Calculated properties

ZnSe (space group P4₂/mnm) was studied in HSE, where its electron effective mass equals 0.14 m_e. Measurements on ZnSe (cubic, F-43m) find an electron mass of 0.16 m_e.
Within r²SCAN, GaAlAgS₃Br (space group Pm) (superlattice with 2/2 periodicity) is found to have an electron effective mass of 0.30 m_e.
Within HSE, 3R-CuCNS is found to have an electron effective mass of 0.51 m_e.
Au₄K₂AsP (space group C2) (superlattice with 3/3 periodicity) was studied in r²SCAN, where its electron effective mass equals 0.36 m_e.
Within mBJ, RuPSe (space group P2₁/c) is found to have an electron effective mass of 1.31 m_e.
PbCsAs (space group R3m) was studied in LAK, where its electron effective mass equals 0.98 m_e.
CsRbBr2Cl4 (space group R-3m) (1 + 1 superlattice) was studied in MS2, where its electron effective mass equals 1.22 m_e.
Within TPSS, AlGaSeS (space group P3m1) is found to have an electron effective mass of 0.59 m_e.